- As2TeSe2 [C2/m], (100) surface: the study of adsorption in HSE06 (starting from r²SCAN+rVV10's structures) CO adsorption energy (HSE06) -0.02 eV
- Zn8In7AlS16Cl8 [P2]: HSE06 hybrid DFT heat of formation -0.96 eV/atom
- Ti30WMo6N39 [C2/m]: r2SCAN meta-GGA volumetric mass density 6.15 g cm⁻³, cohesive energy 6.47 eV/atom, electronic DOS g(E_F) 0.40 per eV per atom
- MnNb11As2Te14 [Pm]: r2SCAN meta-GGA highest magnetic moment on any atom 4.05 μB, magnetisation μ_0M 0.06 T, abs(P(E_F)) 11 %, lowest energy among non-FM spin configurations, referenced to FM 6 meV per magnetic atom
- MgFe2O4 [Imma], (110) surface: r2SCAN meta-GGA valence band maximum below the vacuum level 4.77 eV
- LuIr2Ge2 [P4/nmm], (103) face: r2SCAN meta-GGA surface energy γ 1.42 J/m^2
- LuNi [Cmcm]: r²SCAN, from the Fermi surface mean free-carrier plasma frequency ω_pl 4.69 eV
- CuBO2 [I-42d], (102) face: r2SCAN meta-GGA valence band maximum below the vacuum level 4.30 eV
- Sb4As2Se3 [C2/m], (10-1) face: r²SCAN+rVV10 valence band maximum below the vacuum level 4.75 eV
- La8PtUTa6O32 [P1]: r2SCAN meta-GGA calculated smallest valence-to-conduction band separation at the same k-point 1.37 eV, calculated SOC-corrected band gap 1.05 eV
- ScAg2Al5 [Pmma]: r2SCAN meta-GGA shear modulus G 55 GPa, tensile modulus 140 GPa
- Zn4AsS2Br [I-4]: derived from HSE06, and from the study of doping limits (r²SCAN, against HSE06's band edges) energy difference between the n-type and p-type doping limits 0.70 eV
- Mg31Zn8RuO40 [P4/m]: HSE06 hybrid DFT calculated band gap 2.95 eV
- Ba2TiGeO6 [Fm-3m]: HSE06 hybrid DFT V/N 12.2 A^3/atom
- CuGa [P-6m2]: DFT (PBEsol) bulk modulus B_0 116 GPa
- Mg5Pd2Pt4Hg [P4/mmm]: r2SCAN meta-GGA V/N 15.8 A^3/atom
- Hf2ZrO6 [Pca2_1]: r2SCAN meta-GGA ε(0) 23.0
- Li2CaLuMgGaN4 [P2_1/m]: r2SCAN meta-GGA shear modulus G 100 GPa, tensile modulus 237 GPa
- CeRh2As [Pnma]: r2SCAN meta-GGA (remark: the magnetic order is undecided) total magnetic moment per atom 0.13 Bohr magnetons per atom
- Cs2BeTi3O8 [P21]: r2SCAN meta-GGA volumetric mass density 3.56 g cm⁻³, ΔE vs. competing phases 50 meV per atom, cohesive energy 5.96 eV/atom
- NaTlCu12Al16Th2O48 [Cmmm]: r2SCAN meta-GGA volumetric mass density 6.05 g cm⁻³, ΔE vs. competing phases 22 meV per atom, cohesive energy 5.44 eV/atom
- NaPt4Si3 [P4/mmm]: r2SCAN meta-GGA bulk modulus B_0 161 GPa
- BeTh4Zr2Cl12 [P-1]: r²SCAN+rVV10 calculated band gap 0.75 eV
- RbGdO2 [R-3m]: r²SCAN+rVV10 calculated band gap 3.78 eV